Ge6SSe3Te2 [C2/m, no. 12], at 1.5 GPa; PET-OMat-S (machine-learned potential); atomic volume: 23 Å3/atom
Sn2Ge2SeTe3 [Cm, no. 8], under uniaxial strain of -2% in the [001] direction; PET-MAD-S 1.6 (machine-learned potential); atomic volume: 29 Å3/atom
Sr2GaNbO6 [P4/mmm]; PET-OMat-S (machine-learned potential); atomic volume: 13 Å3/atom
LuYLa2O6 [Pm, no. 6]; revPBE; atomic volume: 15 Å3/atom
Pt4GeSi3 [Pm, no. 6]; PBEsol; atomic volume: 15 Å3/atom
FeCrTm2B4 [Pmmn, no. 59]; PBE; atomic volume: 13 Å3/atom
ReW3Se8 [P-6m2, no. 187], under uniaxial strain of -1.6% in the [11-20] direction; PBE+D3(BJ); atomic volume: 19 Å3/atom
NiW3 [Fm-3m]; LDA; atomic volume: 14 Å3/atom